Computed values

At the WC level, the (110) surface of NbP in I41md (10.6 Å film) (remark: doubtful: it includes the strain energy of another functional's geometry) shows an E_surf of 2.46 J m-2.

At the GGA-PBE level, the Zr2HfCN2(10-10) surface in P-3m1, trigonal (film 11.2 angstroms in thickness) (remark: doubtful: it includes the strain energy of another functional's geometry) shows an E_surf of 2.68 J m-2.

At the rigid-ion Morse (force field) level, the Al4GeO8(0 0 1) surface in C2/m, monoclinic (film 7.6 angstroms in thickness) shows an E_surf of 2.21 J m-2.

At the GGA-PBEsol level, the ordered Hg0.5Zn0.5Te(11-20) surface in R3m, rhombohedral (film 4.4 angstroms in thickness) shows an E_surf of 0.19 J m-2.

At the GGA-PBE level, the AlYScN3(11-20) surface in P3m1, trigonal (film 6.3 angstroms in thickness) (remark: doubtful: it includes the strain energy of another functional's geometry) shows an E_surf of 1.79 J m-2.

At the GGA-PBEsol level, the (110) surface of chalcopyrite CdGeP2 in I-42d (4.0 Å film) shows an E_surf of 0.61 J m-2.

At the GGA-PBE level, the (100) surface of Co2Cu in I4/mmm (5.1 Å film) shows an E_surf of 2.03 J m-2.

According to GGA-PBE, the WNbCN(11-20) surface in P3m1, trigonal (film 7.4 angstroms in thickness) has an E_surf of 3.18 J m-2.

At the PET-OMat-S (machine-learned potential) level, the TiHfN(1 0 0) surface in Cmmm, orthorhombic (film 13.9 angstroms in thickness) shows an E_surf of 1.92 J m-2.

As measured, SiO2 (amorphous) has a mean surface energy of 0.259 J/m² (296 K, surface enthalpy, dried precipitated silica gel, heat of solution calorimetry). According to r2SCAN+D4, a (1 1 0) slab of stishovite (SiO2) in P4_2/mnm, tetragonal (film 8.9 angstroms in thickness) (remark: doubtful: it includes the strain energy of another functional's geometry) has an E_surf of 1.78 J m-2.

In experiments on Ti (phase not stated), the mean surface energy is 1.69 J/m² (solid-vapor, at the melting point). According to GGA-PBEsol, the Ti(0 0 1) surface in Fm-3m, cubic (film 8.2 angstroms in thickness) (remark: doubtful: it includes the strain energy of another functional's geometry) has an E_surf of 1.83 J m-2.

At the rigid-ion Morse (force field) level, the hexagonal GeO2(0001) surface (film 5.7 angstroms in thickness) shows an E_surf of 2.29 J m-2.

According to PET-OMAD-S (machine-learned potential), the ordered Mg0.25Cd0.25Zn0.5S(11-20) surface in R3m, rhombohedral (film 7.8 angstroms in thickness) has an E_surf of 0.43 J m-2.

According to DFT-LDA, the Mo2W(0 1 0) surface in Fmmm, orthorhombic (film 11.1 angstroms in thickness) (remark: doubtful: it includes the strain energy of another functional's geometry) has an E_surf of 3.35 J m-2.

According to GGA-PBEsol, the (100) surface of HfO2 in Pca21 (7.8 Å film) (remark: doubtful: the cells may differ in a second way, such as a distortion that only some of them made, so their differences needn't come from the stated change) has an E_surf of 1.53 J m-2.

According to GGA-PBE, the (100) surface of MnAs in Pnma (10.8 Å film) (remark: doubtful: it includes the strain energy of another functional's geometry) has an E_surf of 1.52 J m-2.